First-principles data

bare Pt(111), reaction MoO2Cl2 → MoO2Cl* + Cl* at a full inhibitor layer of (dimethylamino)trimethylsilane (bound by SiMe3(NMe2) → SiC5H14N* + ½ H2; 1.8 per nm²), 1.67 nm² cell, gas at 10 Pa | transition-state theory on rev-vdW-DF2//r2SCAN+rVV10 (remark: not checked against measurements; with estimated vibrations) | log10 of the reverse rate constant in s⁻¹ (400 °C) 11.8 | log10 of the forward rate per site in s⁻¹, ignoring the reverse reaction (400 °C) 3.8
PSG with a cation fraction P/(P + Si) of 1/9 (model Si$_{32}$P$_{4}$O$_{74}$), reaction Si-O + HBr → Si-Br + H-O of one molecule with one Si-O bond, at one 1.63 Å bond picked for a low transition state, with the attacked Si bonded to 4 O, and the leaving O to 2 Si at an angle of 126° to the bond | transition-state theory on r2SCAN+rVV10 (remark: not checked against measurements; the glass is a bond-switching model; rough, as the saddle's unstable mode wasn't resolved; the attacked bond doesn't fully break; no tunnelling or back reaction) | log10 of the prefactor in s⁻¹ (including the zero-point term, 900 °C) 12.0
NiSi (Pnma), (201) surface, outer planes as cut: Ni/Si/Ni/Si at depths of 0.0/0.1/0.3/0.6 Å, axes: 5.2 × 3.4 × 5.6 Å | rev-vdW-DF2 (remark: not checked against measurements) | surface energy 2.2 J/m2
GaN (gallium nitride), arsenic substituting for gallium, charge +2, no free-carrier scattering, 1e20 defects/cm³, averaged over directions | HSE06 (partly with r2SCAN force constants) + T-matrix and Boltzmann transport (remark: the same calculation in r2SCAN missed its lab check on dopants that give free carriers; the defect's scattering is probably a little low) | lattice thermal conductivity at 200 K 294 W/(m K) | lattice thermal conductivity at 400 K 129 W/(m K) | lattice thermal conductivity at 600 K 84.9 W/(m K)
a regular In-O bond near the interface of amorphous SiO2 on amorphous InGaZnO4 (model 2), 0.4 Å into the amorphous SiO2 from interface 1, total charge 0, reaction: among the atoms of In-O + H2, a step that breaks H-H and forms In-H and O-H | hybrid DFT (HSE06) (remark: one path at one site in one model; not checked against measurements) | energy of the initial state relative to the neutral site alone and H2 in the gas 0.19 eV | energy of the final state relative to the neutral site alone and H2 in the gas 1.44 eV
dicobalt hexacarbonyl tert-butylacetylene adsorbed on bare Ir(111), coverage 0.63 per nm², reacted: split into Co2C10H9O4 (on Ir), 2 × CO (on Ir) and H (on Ir), 1 C-H and 2 Co-C bonds opened | r2SCAN+rVV10 (remark: this method missed its lab check; other products may be lower) | reactive adsorption energy from the gas (negative if exothermic) -6.90 eV
bare (110) face of tungsten, reaction MoCp2H2 → C10H11Mo* + H* (by C-H scission; MoCp2H2 = bis(cyclopentadienyl)dihydridomolybdenum) at a full inhibitor layer of (dimethylamino)trimethylsilane (bound by SiMe3(NMe2) → SiC5H14N* + ½ H2; 2.0 per nm²), 1.48 nm² cell, gas at 10 Pa | transition-state theory on rev-vdW-DF2//r2SCAN+rVV10 (remark: not checked against measurements; from a constrained structure, not a true saddle; other bonds change too; the inhibitors move aside, over an unknown barrier; the top may be a constrained point on the way into the layer; with estimated vibrations) | log10 of the net rate per site in s⁻¹, ignoring competing reactions (150 °C) -19.9 | log10 of the net rate per site in s⁻¹, ignoring competing reactions (250 °C) -16.3 | log10 of the net rate per site in s⁻¹, ignoring competing reactions (350 °C) -13.7
SiH$_{3}$ on a (2×2)-O overlayer at hcp hollows on Ru(0001), θ_O = 1/4 ML, coverage 0.99 per nm², intact | vdW-DF2 (remark: not checked against measurements; at best metastable, as a reacted form is lower in r2SCAN+rVV10) | adsorption energy (negative if bound) -2.22 eV
O vacancy near the interface of a-HfO$_{2}$ on ML WSe$_{2}$, 2.0 Å into the amorphous HfO2 from interface 1, total charge +2, reaction: H in the O vacancy + H on a nearby anion → the vacancy + H2 | HISS (remark: one path at one site in one model; an end point may not be fully relaxed; the reactants have a lower arrangement; not checked against measurements) | forward barrier 1.15 eV | reaction energy (final less initial state) 0.83 eV
amorphous In-Ga-Zn oxide (In:Ga:Zn = 5:1:3), O atom (bonded to 2 In, 1 Ga and 1 Zn; 3.59 Å from the defect) at an O vacancy holding one H (charge +1; as H on metal; the missing O was bonded to 2 In, 1 Ga and 1 Zn; nearest metals In at 2.0 Å, In at 2.2 Å, Zn at 2.5 Å, Ga at 2.8 Å and Zn at 3.6 Å) | LAK on r2SCAN geometries (remark: such values missed their lab check; a learned potential made the glass; the structure isn't a minimum in HSE06) | quadrupole coupling C_Q of ¹⁷O 2.28 MHz
organosilicate glass (SiCOH) with CH3/Si = 1 (Si$_{22}$C$_{22}$O$_{33}$H$_{66}$ model), reaction Si-O + HCl → Si-Cl + H-O of one molecule with one Si-O bond, at one 1.64 Å bond picked for a low transition state, with the attacked Si bonded to O at 1.62, O at 1.64, O at 1.65 and C at 1.84 Å, and the leaving O to 2 Si at an angle of 127° to the bond | transition-state theory on r2SCAN+rVV10 (remark: not checked against measurements; the glass is a bond-switching model; rough, as the saddle's unstable mode wasn't resolved; no tunnelling or back reaction) | log10 of the prefactor in s⁻¹ (including the zero-point term, 900 °C) 11.5
Si (silicon), zinc on a lattice site neighboring zinc on a lattice site, charge -1, spin 1/2, about C2h symmetry, nucleus: Si with 4 Si at 2.35 to 2.36 Å, 3.81 Å from the atom with the most spin, mean of 4 alike | PBEsol on HSE06 geometries (remark: probably depends on the cell's size; the isotropic part lacks core polarization) | isotropic ²⁹Si hyperfine coupling a -4.90 MHz | axial ²⁹Si hyperfine coupling b (A∥ = a + 2b) -2.30 MHz
Al(N(CH$_{3}$)$_{2}$)(CH$_{3}$) bound to the Al termination of γ-TiAl(110) | optB88-vdW//rev-vdW-DF2 (remark: the same calculation in rev-vdW-DF2 missed its lab check) | formation energy (against Al(s), CH4(g), NH3(g) and H2(g)) 0.25 eV
HfZrO$_{4}$ (HZO) (Pc, No. 7), interstitial hydrogen atom, polar orthorhombic phase, Hf and Zr in alternate (001) planes, charge 0, spin 1/2, about C1 symmetry, nucleus: O with 2 Hf at 2.12 to 2.27 Å and 2 Zr at 2.14 to 2.22 Å, 2.22 Å from the atom with the most spin | r2SCAN on HSE06 geometries (remark: this charge is never the stable one; in a test radical the isotropic part was over 25% off the all-electron value) | isotropic ¹⁷O hyperfine coupling a -16.0 MHz | axial ¹⁷O hyperfine coupling b (A∥ = a + 2b) -6.40 MHz
hydroxylated monoclinic HfO2(-111), with 2.3 terminal OH and 2.3 bridging OH per nm², surface O atom (bonded to 2 H and Hf; donating an H bond to O; 0.1 Å above the adsorbate-free surface's top heavy atom) beside reacted MeSO3H (split into CH3O3S (on Hf) and H (on O)), coverage 0.76 per nm² | r2SCAN+rVV10 (remark: other products may be lower) | shortest bond length O-H 0.97 Å | longest bond length O-H 1.00 Å | bond length O-Hf 2.26 Å | hydrogen-bond length from H to its acceptor (donated to O) 1.69 Å
amorphous InGaZnO4, Zn atom (neighbours O at 1.98, 2.03, 2.07, 2.13 and 2.25 Å; nearest metal Ga at 3.02 Å; 2.31 Å from the defect) at interstitial H (charge 0; as H on metal; nearest metals Zn at 1.8 Å, Zn at 2.3 Å, In at 3.2 Å, Ga at 3.2 Å and In at 3.3 Å) | HSE06 on r2SCAN geometries (remark: a learned potential made the glass; the structure isn't a minimum in HSE06; this form is never the stable one in HSE06) | net s spin on the atom (in its PAW sphere) -0.003 electrons | net p spin on the atom (in its PAW sphere) 0.000 electrons | net d spin on the atom (in its PAW sphere) 0.009 electrons